First-principles data

HSE06-D3(BJ)//r2SCAN+rVV10 gives the reaction O-AsCl2* + H2O → O-AsCl(OH)* + HCl (co-reactant's ligand exchange; following O-H* + AsCl3 → O-AsCl2* + HCl; the grafted As is bonded to one O of the surface) on α-cristobalite SiO2(101) with a single-silanol surface concentration of 4.9 × 10¹⁴ cm⁻² (slab area 1.63 nm² per cell) (remark: not checked against measurements) an energy change on reactant adsorption (adsorbed minus separated) of -0.77 eV, an energy of the separated products relative to the separated reactants of 0.31 eV, a ΔE from infinitely separated reactants to infinitely separated products for the best of the sites tested of 0.04 eV, a ΔE (separated reactants → adsorbed products, before desorption) of -0.10 eV and a desorption energy of the gas-phase product of 0.41 eV.

RPBE//r2SCAN+rVV10 gives the reaction PH2C(CH3)3(g) → PH2* + C(CH3)3* (dissociative adsorption) at neighbouring atoms of two dimers in one row (bare Si and bare Si) on otherwise H-covered Si(001)-2×1 (2.36 nm² cell) (remark: not checked against measurements) an energy of adsorption before reaction, with negative values for bound states of -0.66 eV and a reaction energy from separated reactants to product of -1.67 eV.